Pr2Mo3O12 (C2/c)
functional: HSE
remark: 4f moments left out
magnetization M: 0.00 μB/atom

MgTi4N5 (R-3m)
functional: r²SCAN
average volume per atom: 9.6 Å3/atom

CaPb3Te4 (Cmmm)
functional: HSE
computed direct band gap: 1.34 eV

scheelite-type HoVO4
functional: r²SCAN
effective static dielectric constant seen by a point charge: 15.2

Gd3YMo6O24 (P1)
functional: HSE
computed E_gap with SO coupling: 4.68 eV

Mg2HgSe3 (Cc), start: r²SCAN
functional: GW (G₀W₀@r2SCAN)
computed energy gap: 2.74 eV

Ba3Fe2O6 (I4/mmm), element: Fe
functional: r2SCAN+rVV10, contact part
Fermi contact hyperfine field at Fe: 29.8 T

Mg2CdZnS4 (I-42m)
functional: r2SCAN+rVV10
average volume per atom: 22.2 Å3/atom